Computed values

aqueous cleavage of the Si-O bond of Si-OH at a corner of the cage Si4O6, whose other corners bear H (a cluster model of SiO2) by H3PO4, 3 further explicit waters, etchant at 1 mol/L, associative path by ωB97M-V/SMD//B3LYP-D4 (remark: this method missed its lab check; in ωB97M-V/SMD it lies below a neighboring minimum, so is no barrier from that side) -> G_rel of the 1st TS (forming Si–O bond, 25 °C, zero at separated reactants) 34.2 kJ/mol
Cu in Fm-3m, Si-S pair (Si on Cu's site and S on Cu's site), 108-site supercell, 4.46 Å apart, on lattice sites 4.37 Å apart, sharing 2 host neighbours by PBEsol on rescaled r2SCAN geometries (remark: the same calculation in r2SCAN missed its lab check on indium's pairs in Cu and Ag) -> binding energy Eb (positive values indicate an attractive interaction) -0.033 eV